Calculated properties

Crystal	Symmetry	Theory	CBM effective mass [m_0]
GeSCl2	Pnna	r²SCAN+rVV10	0.67
C20H24N2O6S2	P-1	r²SCAN+rVV10	4.20
Na2Li2ZrO4	C2/m	r2SCAN meta-GGA	0.69
KCoS2O8	C2/m	r²SCAN+U	6.00
AlBe3H9	Cc	r2SCAN meta-GGA	0.56
Rb2KDyF6	P21/c	r2SCAN meta-GGA	0.54
HfZnBa2Te5	Cmc2_1	r²SCAN+rVV10	0.43
WCa2Na3O6	C2/m	r²SCAN+U	4.60
Ru2K4OBr10	I4/mmm	r²SCAN+rVV10	17.00
BaTe4O9	C2/c	r2SCAN meta-GGA	2.00
Sn2In2RbBr7	Imm2	r²SCAN+rVV10	0.69
C18H26N6O10	P-1	r²SCAN+rVV10	3.50